Simulation summary

r²SCAN+U run on CuCr2WO8 (Cmmm) finished: colour CIELAB (L*) = 51, colour CIELAB (a*) = 6, colour CIELAB (b*) = -4, colour CIELAB (C*) = 7
r²SCAN+rVV10 run on Tl₃AgPu₂Se₆ (C2/m) finished: electrons per atom (filled shells, Pu 5f) = 5.1, band centre from the valence band top (filled shells, Pu 5f) = -1.14 eV, electrons per atom (filled shells, Se 4p) = 4.4, band centre from the valence band top (filled shells, Se 4p) = -2.07 eV
DFT (r2SCAN) run on La₃CO₂ (Immm) finished: electrons per atom (filled shells, La 5d) = 1.6, band centre from the Fermi level (filled shells, La 5d) = -2.81 eV, electrons per atom (filled shells, La 4f) = 0.2, band centre from the Fermi level (filled shells, La 4f) = -2.63 eV, electrons per atom (filled shells, C 2p) = 3.1, band centre from the Fermi level (filled shells, C 2p) = -1.57 eV
DFT (r2SCAN) run on CaRh₂Al₂ (P4/mbm) finished: width of hyperbolic range = 0.00 eV, mean interband ε2 from 800 to 2500 nm = 21
DFT (r2SCAN) run on Co₃Ni₄Ir₂ (C2/m) finished: volume = 11.6 Å³/atom
DFT (r2SCAN) run on K₃DyOs₂O₉ (P3̄m1) finished: volume = 13.1 Å³/atom
DFT (r2SCAN) run on Sc₄AsO₂ (Cccm) finished: magnetic moment = 0.00 μB/atom
DFT (r2SCAN) run on CuPtTeO₆ (C2/c) finished: elastic constant (C11) = 290 GPa, elastic constant (C12) = 124 GPa, elastic constant (C13) = 82.8 GPa, elastic constant (C22) = 328 GPa, elastic constant (C23) = 75.9 GPa, elastic constant (C33) = 162 GPa
r²SCAN+rVV10 shifted to the HSE06 gap run on ordered LiI₀.₂₅Br₀.₅Cl₀.₂₅ (Pmn2₁) finished: refractive index at long wavelengths = 1.70, electronic permittivity = 2.91, refractive index at 589 nm = 1.73, birefringence at long wavelengths = 0.009, birefringence at 589 nm = 0.010, Abbe number = 37
DFT (r2SCAN) run on CaMgPd₂Al₂ (P3̄m1) finished: mean Bader basin volume (Ca) = 15.0 Å³, mean Bader basin volume (Mg) = 5.7 Å³, mean Bader basin volume (Pd) = 33.5 Å³, mean Bader basin volume (Al) = 14.4 Å³
DFT (r2SCAN) run on LaScPt₂Al (I4̄m2) finished: interband ε2 (3 eV) = 10, interband ε2 (5 eV) = 7.0
DFT (r2SCAN) run on PaPuO₆ (I4/m) finished: energy above hull = 129 meV/atom, cohesive energy = 6.23 eV/atom, density = 6.59 g/cm³, formation energy with spin-orbit coupling = -2.981 eV/atom
r²SCAN shifted to the HSE06 gap run on Cs₂AgF₆ (I4/mmm) finished: refractive index at long wavelengths = 1.68, electronic permittivity = 2.84, refractive index at 589 nm = 1.64, birefringence at long wavelengths = 0.009, birefringence at 589 nm = 0.206, onset of direct absorption at 1 per μm = 2.00 eV
DFT (r2SCAN) run on Co₂Ni₂Ir (C2/m) finished: volume = 11.5 Å³/atom
r²SCAN+U run on MnSn₂TeO₈ (Cmmm) finished: volume = 11.9 Å³/atom
r²SCAN+rVV10 run on Sr₂InN (Cmcm) finished: states at the Fermi level per eV per atom of its element (Sr 4d) = 0.18, states at the Fermi level per eV per atom of its element (In 5s) = 0.027, states at the Fermi level per eV per atom of its element (In 5p) = 0.77, states at the Fermi level per eV per atom of its element (N 2p) = 0.23
DFT (r2SCAN) run on Y₃ZrN₄ (Cmmm) finished: resistivity times mean free path along worst axis = 20.6 ×10⁻¹⁶ Ω m²
DFT (r2SCAN) run on Li3Ce3HfS8 (R-3m) finished: energy above hull = 47 meV/atom, cohesive energy = 5.12 eV/atom, density = 4.21 g/cm³, formation energy with spin-orbit coupling = -2.011 eV/atom
r²SCAN+rVV10 run on Rb₃BrF₂ (Immm) finished: electron density of states mass = 0.45 m_e, effective density of conduction states at 300 K = 7.6e+18 per cm³, distance to the next conduction band = 1.67 eV, hole mass = 2.2 m_e, hole density of states mass = 4.5 m_e, effective density of valence states at 300 K = 2.4e+20 per cm³
DFT (r2SCAN) run on Y₄O (Pm3̄m) finished: electrons per atom (filled shells, Y 4d) = 2.0, band centre from the Fermi level (filled shells, Y 4d) = -1.11 eV, electrons per atom (filled shells, O 2p) = 4.9, band centre from the Fermi level (filled shells, O 2p) = -5.36 eV
r²SCAN+rVV10 shifted to the HSE06 gap run on CsBa₂PaS₅ (Immm) finished: calculated onset above band gap = 0.17 eV, onset of direct absorption at 10 per μm = 3.12 eV, direct absorption at 589 nm = 0.00 per μm, efficiency of an ideal solar cell 0.5 μm thick by direct absorption = 7.4 %
r²SCAN+rVV10 run on C₄H₆ClLiO₆ (P1̄) finished: mean Bader charge (Li) = 0.91 e, mean Bader charge (H) = 0.08 e, mean Bader charge (C) = 0.50 e, mean Bader charge (O) = -1.12 e, mean Bader charge (Cl) = 3.35 e
r²SCAN+U run on TiVMoO₆ (P4₂nm) finished: gap slope with pressure = -17.1 meV/GPa, calculated gap slope with log volume = 4.00 eV, calculated least direct gap slope with log volume = 3.57 eV, log moment slope with log volume = 0.34, hydrostatic bulk modulus = 234 GPa
DFT (r2SCAN) run on BaSr₂Mg₂ (P4/mbm) (remark: metallic, and in good metals electrons carry most of the heat) finished: bulk over shear modulus = 2.11, longitudinal sound speed = 3.11 km/s, transverse sound speed = 1.68 km/s, mean sound speed = 1.87 km/s, Debye temperature = 157 K, minimum lattice thermal conductivity = 0.29 W/(m K)
DFT (r2SCAN) run on KMgIrH6 (P312) finished: hole mass (in the ab plane) = 14 m_e
DFT (r2SCAN) run on CaSn₂O₂(PO₄)₂ (Fddd) finished: mean Bader charge (Ca) = 1.71 e, mean Bader charge (Sn) = 2.64 e, mean Bader charge (P) = 3.88 e, mean Bader charge (O) = -1.48 e
DFT (r2SCAN) run on Ca₂Ir₃O₈ (C2/m) finished: mean Bader charge (Ca) = 1.64 e, mean Bader charge (Ir) = 1.72 e, mean Bader charge (O) = -1.05 e
r²SCAN+U run on Ba₃Fe₂RhO₉ (P6₃mc) finished: magnetic moment = 0.20 μB/atom
DFT (r2SCAN) run on Ti₆Ru₇Al₁₆ (Fm3̄m) finished: magnetic moment = 0.00 μB/atom
DFT (r2SCAN) run on NiPdSe₂ (P1̄) finished: states at the Fermi level = 0.070 per eV per atom
DFT (r2SCAN) run on PtTi₆N₄ (Cmcm) finished: calculated band gap with spin-orbit coupling = 0.00 eV
DFT (r2SCAN) run on NbFeRu₂ (P4/mmm) finished: bulk modulus = 233 GPa